First-principles data

crystal & symmetry & case & method & remark & result \\
\hline
CdCl$_6$InK & P312 & - & PET-MAD-S 1.6+D3(BJ) (machine-learned potential) & - & softest optical mode frequency at q = 0 (negative if unstable) 48.90 cm-1 \\
TiWNbC3 & P3m1 & - & MACE-MPA-0 (machine-learned potential) & - & softest optical mode frequency at q = 0 (negative if unstable) 65.38 cm-1 \\
FeIn$_2$ & Fddd & - & MACE-MPA-0 (machine-learned potential) & not the ground state & softest optical mode frequency at q = 0 (negative if unstable) -76.09 cm-1 \\
C$_6$Ta$_3$Ti$_2$W & P$\bar{3}$m1 & - & hybrid DFT (HSE06) & - & softest optical mode frequency at q = 0 (negative if unstable) 78.10 cm-1 \\
InNb$_2$Rh$_2$Sb & I$\bar{4}$2d & - & PET-OMAD-S (machine-learned potential) & - & softest optical mode frequency at q = 0 (negative if unstable) 95.17 cm-1 \\
Al$_2$Mo$_5$ & R$\bar{3}$m & - & EAM (force field) & - & softest optical mode frequency at q = 0 (negative if unstable) 137.8 cm-1 \\
Ag$_4$Al$_5$Cu & P4/mmm & - & MACE-MPA-0 (machine-learned potential) & - & softest optical mode frequency at q = 0 (negative if unstable) 21.95 cm-1 \\
C12H12CrO6 & R3 & at 1.5 GPa & r²SCAN+D3(BJ) & - & softest optical mode frequency at q = 0 (negative if unstable) 83.55 cm-1 \\
AuPt$_3$Sb$_8$ & R$\bar{3}$ & - & PET-MAD-S 1.6 (machine-learned potential) & - & softest optical mode frequency at q = 0 (negative if unstable) 60.14 cm-1 \\
BaO$_6$PW & P312 & - & MACE-MPA-0 (machine-learned potential) & - & softest optical mode frequency at q = 0 (negative if unstable) 82.39 cm-1 \\
GeO$_4$Sc$_2$ & Fd$\bar{3}$m & - & SevenNet-0 (machine-learned potential) & - & softest optical mode frequency at q = 0 (negative if unstable) -109.1 cm-1 \\
CoFe$_3$Pd$_4$ & C2/m & - & MACE-MPA-0 (machine-learned potential) & - & softest optical mode frequency at q = 0 (negative if unstable) 89.31 cm-1 \\
Ni$_4$Si$_4$TaZr$_2$ & Imm2 & - & MACE-MPA-0 (machine-learned potential) & - & softest optical mode frequency at q = 0 (negative if unstable) 90.07 cm-1 \\
Mg$_2$N$_2$Ni$_3$Y$_3$ & R$\bar{3}$m & - & PET-OMat-S (machine-learned potential) & - & softest optical mode frequency at q = 0 (negative if unstable) -46.87 cm-1 \\
CuGa$_3$Sc$_2$ & P3m1 & - & hybrid DFT (HSE06) & - & softest optical mode frequency at q = 0 (negative if unstable) 119.9 cm-1 \\
CaF$_6$Mn & P312 & - & PET-OMat-S+D3(BJ) (machine-learned potential) & - & softest optical mode frequency at q = 0 (negative if unstable) 88.82 cm-1 \\
CO$_2$ (carbon dioxide) & P4$_2$/mnm & - & rVV10 & - & softest optical mode frequency at q = 0 (negative if unstable) 101.3 cm-1 \\
Ca$_2$O$_8$SnTi$_2$ & C2/m & - & r²SCAN+D3(BJ)-ATM & - & softest optical mode frequency at q = 0 (negative if unstable) 66.77 cm-1; ⟨ε$_∞$⟩ 4.040; direction-averaged n(0) 2.010 \\
ordered AlP$_{0.5}$As$_{0.25}$Sb$_{0.25}$ & P3m1 & - & PET-OMat-S (machine-learned potential) & - & softest optical mode frequency at q = 0 (negative if unstable) 50.95 cm-1 \\
Cu$_2$CdGeS$_4$ (copper cadmium germanium sulfide) & Ama2 & - & MACE-MPA-0 (machine-learned potential) & - & softest optical mode frequency at q = 0 (negative if unstable) -145.6 cm-1 \\
B1 thallium chloride & - & +2% biaxial strain in the (110) plane, other dimensions held & PET-OMat-S (machine-learned potential) & - & softest optical mode frequency at q = 0 (negative if unstable) 42.27 cm-1 \\
Au2AgSb & P4/mmm & - & hybrid DFT (HSE06) & - & softest optical mode frequency at q = 0 (negative if unstable) 46.42 cm-1 \\
Lu$_2$NbO$_7$Sc & Cm & - & MACE-MPA-0 (machine-learned potential) & - & softest optical mode frequency at q = 0 (negative if unstable) 82.51 cm-1 \\
CsGeN & P4/nmm & - & DFT (PBEsol) & - & softest optical mode frequency at q = 0 (negative if unstable) 22.12 cm-1; ⟨ε$_∞$⟩ 3.859; direction-averaged n(0) 1.964; refractive index difference n$_e$ − n$_o$ 0.127 \\
CNb$_3$Si & Cmcm & - & PET-MAD-S 1.6 (machine-learned potential) & - & softest optical mode frequency at q = 0 (negative if unstable) 131.1 cm-1 \\
α-magnesium pyrovanadate & - & -3% uniaxial strain along [010] & DFT (PBEsol) & - & softest optical mode frequency at q = 0 (negative if unstable) 106.4 cm-1 \\
kotulskite (PdTe) & P63/mmc & +2.25% shear strain between [1-100] and [0001] & hybrid DFT (HSE06) & - & softest optical mode frequency at q = 0 (negative if unstable) 76.13 cm-1 \\
CrNi$_6$Sn & P4/mmm & - & PET-OMat-S (machine-learned potential) & - & softest optical mode frequency at q = 0 (negative if unstable) 118.8 cm-1 \\
AlCr$_2$N & P6$_3$/mmc & - & PET-OMat-S (machine-learned potential) & - & softest optical mode frequency at q = 0 (negative if unstable) 80.03 cm-1 \\
AlMoN$_2$ & Pmma & - & MACE-MPA-0 (machine-learned potential) & - & softest optical mode frequency at q = 0 (negative if unstable) 125.9 cm-1 \\
Cu$_2$Se$_2$SiTe & Imm2 & - & PET-OMat-S (machine-learned potential) & - & softest optical mode frequency at q = 0 (negative if unstable) 53.79 cm-1 \\
AgGe$_2$Nb & P4/nmm & - & HSE03 & - & softest optical mode frequency at q = 0 (negative if unstable) 48.10 cm-1 \\